Computed values

- transition state in the aqueous cleavage of the Ge-H bond of Ge(GeH3)3-H (a cluster model of germanium) by NH2O⁻, 3 further explicit waters, etchant at 1 mol/L, direct path with no adduct; at this point: Ge-O forms, Ge-H breaks and H transfer: ωB97M-V/SMD//B3LYP-D4 Ge-H Wiberg bond order (bond to the leaving group) 0.16, intrinsic atomic orbital charge on the central Ge 0.37 e, intrinsic atomic orbital charge on the leaving H -0.28 e, Ge-O Wiberg bond order (forming bond) 0.55
- nickel disilicide (space group No. 225), Mn interstitial (Mn(i)): r2SCAN meta-GGA (remark: not checked against measurements) solution energy (against bulk Mn) 0.42 eV
- AlAs (space group F-43m) doped with Sn to 1.4×10²¹ cm⁻³ (6.25% substitution of Al), periodically repeated neutral dopants, lattice constants fixed at the undoped r2SCAN values, no SOC: HSE06 on r²SCAN geometries (remark: this method missed its lab check) optical effective mass (undoped host with as many electrons in rigid bands) 0.427 m_e, unscreened plasma energy (undoped host with as many electrons in rigid bands) 2.10 eV
- cubic Y2O3 (space group Ia-3), Ti on Y's site, charge +2, spin 1/2, on the Y site with 6 O at a mean 2.28 Å, about C1 symmetry, nucleus: Y with 6 O at 2.21 to 2.39 Å, 2.32 Å from the atom with the most spin: HSE06 hybrid DFT (remark: the isotropic part lacks core polarization) principal ⁸⁹Y hyperfine value (smallest in size) 5.84 MHz, principal ⁸⁹Y hyperfine value (middle in size) 6.15 MHz, principal ⁸⁹Y hyperfine value (largest in size) 6.39 MHz
- a C vacancy with added H near the interface of nitrided SiO2 on the polar faces of 4H-SiC, 3.8 Å into the 4H-SiC from interface 1, the Si face, (0001), of 4H-SiC against nitrided SiO2: HSE06 hybrid DFT (remark: one site in one model; this method missed its lab check) isotropic Si-29 hyperfine coupling of the atom with the most spin (charge state +2) -115.6 MHz
- a-SiO2 (4.1 OH/nm²), Ti atom (in Br2Ti; bonded to 2 Br, and to 2 O of the surface) of the adsorbed product of the step O-H* + O-TiBr3* → (O)2TiBr2* + HBr (earlier: TiBr4 binds at O-H and loses Br as HBr), adsorbate coverage of 0.69 per nm²: PBEsol ΔSCF on r²SCAN+rVV10 geometries (remark: its lab check passed, but had no case like this; one small patch, and a learned potential made the glass; the surface is metastable, as it has a lower form; its calibration, in a metal, may not carry over; the product may have lower forms; less sure for a transition metal in a compound) core-level Ti 2p3/2 binding energy (from the vacuum level of the adsorbate-free surface, calibrated to one measured line) 463.31 eV
- bare Ti(0001), surface Ti atom (bonded to 9 Ti, and to N of the adsorbate; level with the adsorbate-free surface's top heavy atom; one of 2 alike) beside the adsorbed product of the step NH3 → NH2* + H* (NH3 dissociates at a bond to H), coverage 0.84 per nm²: r²SCAN on r²SCAN+rVV10 geometries (remark: the product may have lower forms) Bader charge of Ti (ground state) 0.05 e, Bader charge of Ti (with the core hole, counting its charge) -0.51 e
- magnesium monoxide (space group No. 225), vacancy–Ti complex (VMg–TiMg), minimum-energy configuration at every charge state: DD-r²SCAN (remark: not checked against measurements) relaxation volume (charge -1, Fermi level at the valence band top) 3.4 Å³, relaxation volume (charge -1, Fermi level at the conduction band bottom) -7.0 Å³
- adsorbate-free wurtzite-structure ZnO(10-10), ordered monolayer of the carboxylic acid C19H38O2 (R-COOH → RCOO* + H*, R = octadecyl, H* on a surface anion), Γ = 2.98 molecules nm⁻², 1/cell: r²SCAN+rVV10 on rev-vdW-DF2 geometries (remark: this kind of calculation missed its lab check; such changes were mostly too negative) change in work function on coating (the step in the vacuum level, with no band bending) -0.72 eV
- the reaction AlH3(N(CH3)3)* → AlH2(N(CH3)3)* + H* on Al/Rh-terminated RhAl(110) precovered with 11.9 F per nm², 1.01 nm² cell: r²SCAN+rVV10//rev-vdW-DF2 (remark: the same calculation in rev-vdW-DF2 missed its lab check on clean surfaces' barriers; the layer has a lower arrangement that the search missed; the saddle has no imaginary mode on a rigid slab; the surface itself rearranges; counts from the reactant's rearranged layer; may include a further rebuilding of the surface; the saddle is mainly another motion than the bond's breaking; the clean surface's value is doubtful) energy of the transition state less that on the clean surface, both relative to the gas -1.10 eV
- a-SiOₓ (x = 1.75, Si40O70 model), reaction Si-O + HCl → Si-Cl + H-O of one molecule with one Si-O bond, attack on Si bonded to 3 O and 1 Si, at one 1.65 Å bond chosen for a low-energy TS, the leaving O linking 2 Si at 146°: rev-vdW-DF2 on r²SCAN+rVV10 geometries (remark: the same calculation in r2SCAN+rVV10 missed its lab check on reaction energies; the glass is a bond-switching model) reaction energy (from the free gas and the empty glass, negative if favourable) -0.09 eV
- amorphous In-Ga oxide (In:Ga = 1:2), In atom (bonded to 7 O; 3.20 Å from the defect) at an O vacancy holding two H (charge 0; as two H on metals; the missing O was bonded to 2 Ga; nearest metals Ga at 1.7 Å, Ga at 1.9 Å, Ga at 2.6 Å, In at 3.4 Å and In at 3.5 Å): LAK on r²SCAN geometries (remark: such values missed their lab check, which had only other elements; a learned potential made the glass; includes a lasting rearrangement of the glass) quadrupole coupling C_Q of ¹¹⁵In -74 MHz
- non-crystalline In-Ga oxide of metal composition In:Ga = 2:1, O atom (bonded to 3 In and 1 Ga; 2.79 Å from the defect) at an O vacancy (charge +2; the missing O was bonded to 3 In and 1 Ga; nearest metals In at 2.3 Å, Ga at 2.4 Å, In at 2.5 Å, In at 3.2 Å and Ga at 3.5 Å): r2SCAN meta-GGA (remark: such values missed their lab check; a learned potential made the glass) quadrupole coupling C_Q of ¹⁷O -3.18 MHz, field-gradient asymmetry η 0.89
- ferroelectric Pca2_1 Hf0.5Zr0.5O2(001) film sandwiched between Mo(110) electrodes under short-circuit conditions, 8 cation planes, ordered cation sublattice, film's in-plane lattice imposed on bcc Mo, abrupt monodomain model, top interface with La on all outermost cation sites and a deficit of 1/2 O per such site, P (from cubic fluorite) pointing away from the bottom interface: r²SCAN+rVV10 (remark: not checked against measurements) out-of-plane electric field in the film (negative if it opposes the polarization) -0.3 MV/cm
- magnesium and niobium co-doped tetragonal-phase Hf0.5Zr0.5O2 (P42/nmc), at 6.25% and 12.5% of cation sites, respectively, 0 GPa, Hf13Zr13Nb4Mg2O64 quasirandom supercell, single configuration: GGA-PBEsol (remark: the same calculation in r2SCAN+rVV10 missed its lab check; the tetragonal cell is distorted, and is tetragonal only on average) energy relative to the polar Pca21 phase 34.5 meV per formula unit
- 3C-SiC (space group F-43m), Ag on Si's site, 3C polytype, charge -2, spin 1/2, about C3v symmetry, nucleus: Si with 4 C at 1.87 to 1.89 Å, 4.6 Å from the atom with the most spin, mean of 3 alike: PBEsol on HSE06 geometries (remark: a mean over unlike nuclei or directions; the isotropic part lacks core polarization) isotropic ²⁹Si hyperfine coupling a -2.41 MHz, axial ²⁹Si hyperfine coupling b (A∥ = a + 2b) -0.84 MHz
- MnCl2(10-14) slab, reaction Mn(OH)* + Cl* + H2O(g) → Mn(OH)2* + HCl(g) at a top Mn atom (originally bonded to 5 Cl), in-plane supercell area: 1.58 nm2: RPBE//r²SCAN+rVV10 (remark: not checked against measurements) reaction energy of the ligand's uptake 0.40 eV
- zinc blende indium monoarsenide, Ga substitutional on In (GaIn), zero net charge: PBEsol (partly with r²SCAN force constants) + T-matrix (remark: not checked against measurements; the host's gap nearly or wholly closes in this functional) lowest resonant phonon-scattering frequency (sharp or broad, from the scattering phase shifts) 2.2 THz
- clean rutile SnO2(110) surface, etch step PF3(g) → F (on 1 Sn) + PF2 (on 1 O and 1 Sn) (PF3 breaking its P-F bond), lateral cell size: 1.29 nm²: HSE06-D3(BJ)//r²SCAN+rVV10 (remark: not checked against measurements; sensitive to the slab's thickness) adsorption energy before reaction (negative if bound) -0.69 eV, reaction energy (from the separated reactants to the product) -1.98 eV
- amorphous multicomponent oxide with In, Ga and Zn cations in a mole ratio of 5:1:6, In atom (bonded to 6 O at 2.09 to 2.30 Å), pristine, quenched model 7: r2SCAN meta-GGA (remark: such values missed their lab check, which had only other elements; a learned potential made the glass) quadrupole coupling C_Q of ¹¹⁵In -167 MHz, field-gradient asymmetry η 0.48
- V_O with 2 added H near the m-HfO2(001)/a-SiO2 interface, 0.7 Å from interface 1, on the monoclinic HfO2 side: r2SCAN meta-GGA (remark: one site in one model; not checked against measurements) passivation reaction energy (negative if exothermic) exchanging atoms with H2 molecules (Fermi level at mid-gap of monoclinic HfO2) -0.31 eV
- peroxyacetic acid oxidation of the Si-Si bond in Si(OH)3-Si(GeH3)3, a cluster model of SiGe, in water, reactants plus 3 explicit H2O, etchant conc. 1 M, multistep oxidative route: LC-ωPBE-D3(BJ)/SMD//B3LYP-D4 (remark: this method missed its lab check) Gibbs energy of the reactant complex relative to the separated reactants (25 °C) 10.6 kJ/mol, Gibbs energy of the first transition state relative to the separated reactants (Si-O forms and H transfer, 25 °C) 72.9 kJ/mol, Gibbs energy of the first intermediate relative to the separated reactants (adduct, 25 °C) 64.4 kJ/mol, Gibbs energy of the second intermediate relative to the separated reactants (adduct, 25 °C) 48.9 kJ/mol, Gibbs energy of the third transition state relative to the separated reactants (Si-O forms, Si-Si breaks, O-O breaks and H transfer, 25 °C) 86.1 kJ/mol, Gibbs energy of the product complex relative to the separated reactants (25 °C) -499.1 kJ/mol
- zinc blende gallium monophosphide, vacancy–Zn complex (VP–ZnGa), charge +1, spin 1/2, about C3v symmetry, nucleus: P with 4 Ga at 2.36 Å, 5.79 Å from the atom with the most spin, mean of 6 alike: PBEsol on HSE06 geometries (remark: this charge is never the stable one; the isotropic part lacks core polarization; in a test radical the isotropic part was over 25% off the all-electron value) isotropic ³¹P hyperfine coupling a 18.5 MHz, axial ³¹P hyperfine coupling b (A∥ = a + 2b) 1.48 MHz
- platinum (space group No. 225), interstitial Br (Br(i)) diffusion: RPBE + harmonic transition-state theory on rescaled r²SCAN geometries and vibrations (remark: not checked against measurements; run without spin, though r2SCAN would give the crystal moments; the small cell strains the interstitial, raising its energy; the small cell strains the saddle, raising its energy; most of the impurity would be trapped at vacancies, so a measured diffusivity would be lower) log10 of the diffusivity in m²/s (100 °C) -12.3, log10 of the diffusivity in m²/s (400 °C) -9.6, log10 of the diffusivity in m²/s (800 °C) -8.4, activation energy of diffusion (Arrhenius slope at 400 °C) 0.44 eV, log10 of the diffusion prefactor D0 in m²/s (400 °C) -6.4